First-principles data

When a (010) slab of MoV in Pmmn (13.0-Å-thick slab) is calculated with HSE06 hybrid DFT, the density of states within about 0.2 eV of the Fermi energy is 0.706 states/eV per atom.
When a (100) slab of ferruccite (NaBF4) in Cmcm (3.4-Å-thick slab) is calculated with r2SCAN meta-GGA, the average distance from each atom to its closest neighbor is 1.545 Å, the slab thickness between the outermost nuclei is 2.265 Å and the shortest interatomic distance is 1.392 Å.
We ran r2SCAN meta-GGA on PtNiF2 in R-3m and found that its E_form is -1.20 eV atom⁻¹.
We ran HSE06 hybrid DFT on FePt3Ni2 in P-1 (remark: doubtful: it includes the strain energy of another functional's geometry) and found that its E_form is -0.37 eV atom⁻¹.
When selenium replacing sulfur (SeS) in Bi2Rh3S2 in I2_13 (1 in every 8 substituted) is calculated with HSE06 hybrid DFT (remark: doubtful: the cells may differ in a second way, such as a distortion that only some of them made, so their differences needn't come from the stated change), the density of states within about 0.4 eV of the Fermi energy is 0.335 states/eV per atom.
When antimony replacing sulfur (SbS) (site 4 of 5) in 15R-ZnS (doped with 6.67% antimony) is calculated with PBE0 (remark: doubtful: a missing or small moment may come from starting with too little spin, or none), the calculated largest eigenvalue gap in the neighborhood of the Fermi level is 2.211 eV, the calculated ε(lowest unoccupied) − ε(highest occupied) is 0.000 eV, the M_tot per cell is 0.000 Bohr magnetons and the maximum local spin moment is 0.000 Bohr magnetons. Experiment gives undoped ZnS (phase not stated) a band gap of 3.54 eV (300 K, direct).
We ran HSE06 hybrid DFT on the (010) surface of BaTa2O6 in C2/m (7.8 Å film) and found that its calculated minimum direct energy gap is 5.288 eV. When bulk BaTa2O6 (tetragonal, P4/mbm) is measured, the band gap is 3.8 eV.
When NiPt2Ti3Ge3 in P3m1 is calculated with r2SCAN meta-GGA, the CBM effective mass is 1.97 mₑ.
When AuCuSi in F-43m is calculated with BEEF-vdW (remark: doubtful), the density of states within about 0.4 eV of the Fermi energy is 0.392 states/eV per atom.
We ran r2SCAN meta-GGA on phosphorus replacing sulfur (PS) (site 1 of 6) in HgCd7S6Te2 in P3m1 (1 in every 18 substituted) and found that its a-axis lattice constant is 4.269 Å, its c-axis lattice parameter is 28.07 Å, its average distance from the dopant site to its 4 nearest neighbors is 2.506 Å and its ΔV/V (per-atom volumes) is -0.166 %.
We ran MACE-MPA-0 (machine-learned potential) on Ba4SO3 in P-43m and found that its E_form is -2.34 eV atom⁻¹.
We ran HSE06 hybrid DFT on a (11-20) slab of Ti5Mg in P-6m2 (4.4-Å-thick slab) (remark: doubtful: it includes the strain energy of another functional's geometry) and found that its E_surf is 1.78 J/m2.